Simulation summary

compound, space group, method, calculated band-gap energy [eV]
LiTlO2, R-3m, HSE, 2.05
Na2BaMgV2O8, P-3, r²SCAN, 4.34
Cs2Nb3TcO12, P21, DD-r2SCANH with spin-orbit coupling, 3.65
K2RhGaH6, Fm-3m, HSE, 1.46
Li3CrO3F, Pmmm, r2SCAN+U, 0.00
HgScSBr, Pmmn, HSE, 0.00
Mg2Zn3Se5, I-4m2, r²SCAN, 2.31
Hg2BOF3, Cm, HSE, 3.47
RbBaIrH6, F-43m, HSE, 4.28
Ta3Ir3ZnSb2, Imm2, DD-RSH-CAM with spin-orbit coupling, 0.96
LiSbS2, R-3, r²SCAN, 1.56
NbBeAs, P4/nmm, r²SCAN, 0.00